Computed values

We ran transition-state theory on r2SCAN+rVV10 on trichloro(propyl)silane adsorbed on SiOCH, modeled as methylated amorphous SiO2 with 2.8 Si-CH3 and 1.4 OH per nm² (1.45 nm² cell, gas at 10 Pa) (remark: not checked against measurements; one patch of a glass that a learned potential made; the slab may have a lower form) and found that its lg θ_eq for molecular adsorption at 250 °C, with no reactions considered is -8.0.
We ran transition-state theory on rev-vdW-DF2//r2SCAN+rVV10 on acetylacetone (enol) adsorbed on TiN(111), with a full layer of O in the places of the next N, and H on one O in three (0.93 nm² cell, gas at 10 Pa) (remark: not checked against measurements) and found that its lg θ_eq for molecular adsorption at 250 °C, with no reactions considered is -5.4.
When MoCl5 adsorbed on a full inhibitor layer of methanesulfonic acid (bound by MeSO3H + OH* → CH3SO3* + H2O; 3.6 per nm²) on amorphous Al2O3 with 7.2 OH per nm² (1.11 nm² cell, gas at 10 Pa) is calculated with transition-state theory on HSE06-D3(BJ)//r2SCAN+rVV10 (remark: not checked against measurements; one patch of a glass that a learned potential made; the slab has a lower form; with estimated vibrations), the lg θ_eq for molecular adsorption at 400 °C, with no reactions considered is -6.9.
We ran transition-state theory on rev-vdW-DF2//r2SCAN+rVV10 on tetrakis(dimethylamido)hafnium adsorbed on a full inhibitor layer of methanethiol (bound by MeSH → CH3S* + ½ H2; 8.1 per nm²) on clean W(110) (1.48 nm² cell, gas at 10 Pa) (remark: not checked against measurements; with estimated vibrations) and found that its lg θ_eq for molecular adsorption at 250 °C, with no reactions considered is -10.0.
We ran transition-state theory on r2SCAN+rVV10 on tetrakis(dimethylamido)molybdenum adsorbed on a full inhibitor layer of acetic acid (bound by AcOH + NH2* → C2H3O2* + NH3; 4.3 per nm²), less one molecule per cell, on amorphous Si3N4 with 4.3 NH2 and 4.3 NH per nm² (1.16 nm² cell, gas at 10 Pa) (remark: not checked against measurements; one patch of a glass that a learned potential made; the slab has a lower form; with estimated vibrations) and found that its lg θ_eq for molecular adsorption at 250 °C, with no reactions considered is -7.8.
When tricarbonyl(trimethylenemethane)ruthenium adsorbed on a full inhibitor layer of 1,3-dimethylimidazol-2-ylidene (bound by IMe → C5H7N2* + ½ H2; 3.8 per nm²) on clean Ru(0001) (1.57 nm² cell, gas at 10 Pa) is calculated with transition-state theory on optB88-vdW//r2SCAN+rVV10 (remark: not checked against measurements; with estimated vibrations), the lg θ_eq for molecular adsorption at 250 °C, with no reactions considered is -8.3.
When H2 adsorbed on a full inhibitor layer of butylphosphonic acid (bound by BuPO3H2 + OH* → PC4H10O3* + H2O; 3.3 per nm²) on amorphous HfO2 with 6.7×10¹⁴ OH/cm² (1.19 nm² cell, gas at 10 Pa) is calculated with transition-state theory on r2SCAN+rVV10 (remark: this method missed its lab check on layers' densities and losses; one patch of a glass that a learned potential made), the lg θ_eq for molecular adsorption at 250 °C, with no reactions considered is -6.6.
When (dimethylamino)trimethylsilane adsorbed on amorphous WO3 with 4.1 OH per nm² (a model of tungsten's native oxide) (1.46 nm² cell, gas at 10 Pa) is calculated with transition-state theory on r2SCAN+rVV10 (remark: not checked against measurements; one patch of a glass that a learned potential made), the lg θ_eq for molecular adsorption at 250 °C, with no reactions considered is -8.1.